Calculated properties

crystal; symmetry; system; theory; remark; result; experiment
intermetallic MnHg; Pm-3m; -; WC; -; "density of states within about 0.4 eV of the Fermi level 0.551 states/eV per atom; largest spin moment on one atom 3.806 μB"; ordered moment 3.7 μB (powder, for Mn, neutron diffraction)
SiGe₅Sb₈; Pm; -; LAK; doubtful; density of states within about 0.4 eV of the Fermi level 0.318 states/eV per atom; -
ZrTi₃Se₈ (zirconium titanium selenide); P-4m2; +2% biaxial strain in (100), no Poisson relaxation; rev-vdW-DF2; -; density of states within about 0.4 eV of the Fermi level 0.415 states/eV per atom; -
intermetallic AuAg₉In₂; Cmmm; +1.6% [100] uniaxial strain; r²SCAN+rVV10; -; density of states within about 0.4 eV of the Fermi level 0.283 states/eV per atom; -
Li₄NbAg₃O₈ (lithium niobium silver oxide); C2/m; -; revPBE; -; density of states within about 0.4 eV of the Fermi level 0.336 states/eV per atom; -
Li₈WO₆ (lithium tungsten oxide); R-3; biaxial ε∥ = +1.5%, (0001) plane; DFT (PBE); doubtful; density of states within about 0.4 eV of the Fermi level 0.457 states/eV per atom; -
HgBi₂O₆ (mercury bismuth oxide); P4₂/mnm; -; DFT (PBE); doubtful; density of states within about 0.4 eV of the Fermi level 0.240 states/eV per atom; -
TaMo₃Se₈ (tantalum molybdenum selenide); P-6m2; +1.6% biaxial strain in (0001), no Poisson relaxation; DFT (PBE); doubtful; density of states within about 0.4 eV of the Fermi level 0.195 states/eV per atom; -
L12 Pt₃Mn; -; ferromagnetic; DFT (PBE); -; "density of states within about 0.4 eV of the Fermi level 0.837 states/eV per atom; spin polarisation near the Fermi level 29.48 %; largest spin moment on one atom 3.712 μB"; Pt3Mn (Cu3Au type, Pm-3m): ordered moment 3.6 μB (for Mn, 77 K, neutron diffraction and magnetization)
Ba2LaAg3O6; P4/mmm; -; r²SCAN+rVV10; doubtful; density of states within about 0.4 eV of the Fermi level 0.110 states/eV per atom; -
intermetallic YZr₂Ni₃Al₃; Imm2; -; DFT (LDA); -; density of states within about 0.4 eV of the Fermi level 0.594 states/eV per atom; -
Cu₄SnSiO₈; P2/m; -; DFT (PBEsol); -; density of states within about 0.4 eV of the Fermi level 0.622 states/eV per atom; -
PdNi; Fd-3m; -; DFT (r2SCAN); -; "density of states within about 0.4 eV of the Fermi level 1.055 states/eV per atom; spin polarisation near the Fermi level -67.97 %; largest spin moment on one atom 0.955 μB; energy relative to the R-3m order 33.50 meV/atom"; -
TaSiGe2; P-4m2; -; DFT (PBEsol); doubtful; density of states within about 0.4 eV of the Fermi level 0.675 states/eV per atom; -
Li₈VO₆ (lithium vanadium oxide); R-3; biaxial ε∥ = -1%, (0001) plane; SCAN; doubtful; "density of states within about 0.4 eV of the Fermi level 0.188 states/eV per atom; spin polarisation near the Fermi level 100 %"; -
intermetallic CoNiAl₂; Imm2; -; MS2; -; "density of states within about 0.4 eV of the Fermi level 0.291 states/eV per atom; spin polarisation near the Fermi level 18.85 %; largest spin moment on one atom 1.026 μB"; -